Computed values

Crystal & Case & Theory & Remark & Result \\
\hline
amorphous HfO2 with 6.7 OH per nm² & reaction O-[C6H12BO2]* + HfCl4 → O-HfCl3* + [C6H12BO2]Cl at a full inhibitor layer of pinacolborane (bound by HBpin + H* → BC6H12O2* + H2; 3.3 per nm²), 1.19 nm² cell & rev-vdW-DF2//r2SCAN+rVV10 & not checked against measurements; a surface atom is drawn up, over an unknown barrier; an unconfirmed saddle; includes a rearrangement of the surface; one patch of a glass that a learned potential made; other bonds change too; the top may be a constrained point on the way into the layer & saddle-point energy relative to the isolated reactants 1.18 eV; reaction barrier from the adsorbed state 1.57 eV \\
clean TiN (100) facet & reaction C2H5S* + H2 → C2H6S + H* at a full inhibitor layer of diethyl sulfide (bound by Et2S → C2H5S* + C2H5*; 2.2 per nm²), 1.78 nm² cell & r2SCAN+rVV10 & - & H–S separation at the saddle point for the bond that forms 1.42 Å; transition-state distance of the cleaved H-H bond 1.43 Å; shorter of the two scissile sulfur–titanium bond distances at the transition state 2.64 Å; sulfur–titanium distance in the transition state for the longer of the two such bonds broken in the reaction 3.29 Å; lower bound on the imaginary frequency along the reaction coordinate at the transition state 58 cm^-1; zero-point correction to the TS energy referenced to the separated reactants 0.09 eV \\
bare W(110) & reaction [C4H9S]* + AlCl3 → Cl* + [C4H9S]AlCl2* at a full inhibitor layer of butanethiol (bound by BuSH → C4H9S* + ½ H2; 6.1 per nm²), less one molecule per cell,, 1.48 nm² cell & rev-vdW-DF2//r2SCAN+rVV10 & not checked against measurements; the reference layer relaxed to a lower form; the top may be a constrained point on the way into the layer & saddle-point energy relative to the isolated reactants 0.15 eV \\
bare Cu(111) & tricarbonyl(trimethylenemethane)ruthenium adsorbed on a full inhibitor layer of 2,2,6,6-tetramethyl-3,5-heptanedione (enol) (bound by Hthd → C11H19O2* + ½ H2; 1.3 per nm²), less one molecule per cell,, 1.48 nm² cell & transition-state theory on optB88-vdW//r2SCAN+rVV10 & not checked against measurements; the inhibitors move aside, over an unknown barrier; with estimated vibrations & lg(k_des/s⁻¹), molecular desorption, T = 150 °C 9.1; lg(k_des/s⁻¹), molecular desorption, T = 250 °C 10.9; lg(k_des/s⁻¹), molecular desorption, T = 350 °C 12.0 \\
amorphous SiO2 with 4.1 OH per 100 Å² of surface & (1-ethyl-1,4-cyclohexadiene)(ethylbenzene)ruthenium adsorbed on a full inhibitor layer of trimethoxy(propyl)silane (bound by Si(nPr)(OMe)3 + H* → SiC5H13O2* + CH4O; 2.8 per nm²), 1.45 nm² cell & rev-vdW-DF2//r2SCAN+rVV10 & not checked against measurements; one patch of a glass that a learned potential made; the slab has a lower form & non-dissociative adsorption energy (negative if bound) -0.64 eV \\